First-principles data

compound, system, theory, remark, "spectral width of the emission at T = 0 K (h⁺ capture, initial q = 0) [eV]"
rutile SnO₂, "substitutional Ir on the Sn site, net magnetization 2 μB (q = +1), 1 μB (q = 0)", HSE06, such values missed their lab check, 0.48